DFT results

crystal, symmetry, theory, "height above the crystal of the lowest other structure that a search finds, as a learned potential, and not DFT, relaxes both [meV per atom]"
CoDySi₃, #107, a learned potential, 33